First-principles data

compound & space group & system & method & remark & result \\
\hline
gas-phase DEA channel CF3CF=CH2 + e⁻ → CH2CFCF2⁻ + F & - & parent molecule: 2,3,3,3-tetrafluoropropene & r2SCAN-D4//ωB97X-D3(BJ) & not checked against measurements & minimum energy thermochemically required for the reaction at 0 K 3.81 eV \\
initially bare Ru(10-10), after adsorbing 26.2 O per nm² & - & removal of one surface atom as Ru(g), 0.92 nm² cell & r2SCAN+rVV10 & not checked against measurements; a rebuilt layer, which a real surface needn't reach; an upper bound; its electronic state is in doubt; r2SCAN+rVV10's magnetism here may be an artefact & removal energy at the easiest site found, with any ligands taken from the surface 7.46 eV \\
the gas-phase dissociative ionization e⁻ + BMe3(OH2) → BMe2(OH2)⁺ + CH3 + 2 e⁻ & - & - & r2SCAN-D4//ωB97X-D3(BJ) & not checked against measurements & minimum energy thermochemically required for the reaction at 0 K 8.65 eV \\
a-InGaZnO4 (low density, 4.75 g/cc) & - & O atom (bonded to 2 In, 1 Ga and 1 Zn; 3.80 Å from the defect) at an O vacancy holding two H (charge +2; as one H on metal and a hydroxyl; the missing O was bonded to 2 In, 1 Ga and 1 Zn; nearest metals Ga at 1.9 Å, In at 2.2 Å, In at 2.6 Å, Zn at 2.6 Å and Zn at 3.5 Å) & LAK on r2SCAN geometries & such values missed their lab check; a learned potential made the glass & nuclear quadrupole coupling constant C_Q of ¹⁷O 3.97 MHz \\
hexagonal Li2CuAs & No. 194 & geometry optimized at the r²SCAN level & HSE06 + Boltzmann transport with a constant mean free path & not checked against measurements & orbital contribution to the transverse MR ratio (3-axis avg., B·λ = 100 T·nm) 4.4 %; orbital contribution to the transverse MR ratio (3-axis avg., B·λ = 1000 T·nm) 110 %; orbital Δρ/ρ (B ∥ I, three-axis average, Bℓ = 100 T nm) 0.24 %; orbital Δρ/ρ (B ∥ I, three-axis average, Bℓ = 1000 T nm) 3.7 % \\
the gas-phase reaction [Sc(NHMe)3]2 → 2 Sc(NHMe)3 & - & - & a collision-limit estimate on ωB97M(2)//PBE0-D3(BJ) & not checked against measurements & upper-bound log10 k(p→∞) at 200 °C, with k in s⁻¹ -8.7; upper-bound log10 k(p→∞) at 300 °C, with k in s⁻¹ -3.7; upper-bound log10 k(p→∞) at 400 °C, with k in s⁻¹ -0.2 \\
AlN (wurtzite, P6_3mc) & - & (0001) growth plane, +3% biaxial strain & r2SCAN+rVV10 & - & mean Z* of Al normal to the c axis 2.54 e; average Born effective charge of Al, ∥ c 2.73 e; mean Z* of N normal to the c axis -2.54 e; average Born effective charge of N, ∥ c -2.73 e \\
diffusion of Cd along the fcc Cu Σ5 (210)[001] symmetric tilt GB & - & - & RPBE & the same calculation in r2SCAN missed its lab check & energy difference between substitutional Cd and the most stable state of Cd there 0.08 eV; energy of substitutional Cd paired with an Cu-site vacancy, relative to the lowest-energy Cd state there 0.00 eV \\
Si30C10O55H30 model of organosilicate glass (SiCOH) with a methyl-to-silicon ratio of 1:3 & - & reaction Si-O + HCl → Si-Cl + H-O of one molecule with one Si-O bond, representative scissile bond of 1.62 Å, attacked Si center 4-fold coordinated by O, departing O 2-fold by Si with a bond angle of 137° & r2SCAN+rVV10 & the glass is a bond-switching model & zero-point energy correction to the pre-reaction complex energy (relative to the free gas and the empty glass) 0.06 eV; ZPE correction to the reaction energy (from the gas-phase molecule and pristine glass) 0.13 eV \\
the gas-phase ion-pair formation e⁻ + GeCl(NMe2)2 → Ge(NMe2)2⁺ + Cl⁻ + e⁻ & - & - & B2GP-PLYP-D3(BJ)//ωB97X-D3(BJ) & not checked against measurements & minimum energy thermochemically required for the reaction at 0 K 6.01 eV \\
MgCp2 adsorbed on dried amorphous SiO2, with strained, exposed Si and 1.4 free OH per nm² & - & molecular adsorbate, areal density 0.69 nm⁻² & r2SCAN+rVV10 & partly dissociated, with a bond stretched by over 18%; one small patch, and a learned potential made the glass; the surface is metastable, as it has a lower form; at best metastable, as a reacted form is lower in r2SCAN+rVV10 & surface distortion energy 2.21 eV; adsorbate contribution to the deformation energy 2.21 eV; adsorbate-surface interaction energy relative to the deformed fragments -5.50 eV; non-local dispersion part of the adsorption energy -0.40 eV \\
gas-phase reaction PtO2 → Pt + O2 & - & - & RPBE//PBE0-D3(BJ) & the same calculation in ωB97M-V missed its lab check on main-group barriers & activation enthalpy of an individual reaction step at 298 K 382.2 kJ/mol \\
the gas-phase ion-pair formation e⁻ + Ru(PMe3) → Ru⁻ + PMe3⁺ + e⁻ & - & - & PBE0-D3(BJ)//ωB97X-D3(BJ) & not checked against measurements; an atom's spin-orbit lowering may be too small & minimum energy thermochemically required for the reaction at 0 K 8.27 eV \\
amorphous HfO2 on monolayer MoS2 & - & O atom (bonded to 1 H at 0.97 Å and 1 Hf at 1.93 Å with an angle of 124°; 1.4 Å into the amorphous HfO2 from the interface) in a stack & r2SCAN ΔSCF on HSE06+D3(BJ) geometries & atoms' shifts narrowly missed their lab check; one small model of the interface & O 1s core-electron binding energy shift (ΔCEBE), with the a-HfO2 interior average set to zero 0.14 eV \\
hydroxylated monoclinic HfO2(-111), with 2.3 terminal OH and 2.3 bridging OH per nm² & - & O atom (bonded to O and 2 Hf of the surface) of adsorbed atomic O, coverage 0.76 per nm² & r2SCAN ΔSCF on r2SCAN+rVV10 geometries & its lab check passed, but had no case like this; less sure, as electrons probably drifted into a level that the hole pulls down & O 1s core-electron binding energy (CEBE) from the adsorbate-free substrate's vacuum level on a scale anchored to one measured line 537.43 eV; O 1s relative binding energy (substrate line set to zero) 2.23 eV; relaxation contribution to the O 1s chemical shift with respect to the substrate peak 0.28 eV \\
single Co atom on freestanding pristine monolayer MoSe2 in the 1H phase & - & - & RPBE on r2SCAN+rVV10 geometries & the same calculation in r2SCAN+rVV10 missed its lab check & binding energy at the global-minimum site with respect to the free atom, positive if bound 1.58 eV; relative energy of the permeation transition state (reference: isolated atom) -0.77 eV \\